First-principles data

tetragonal cobalt monoselenide (CoSe) in P4/nmm, No. 129, ultrathin sheet, 4-layer by LDA => E<sub>vac</sub> − E<sub>F</sub> 4.05 eV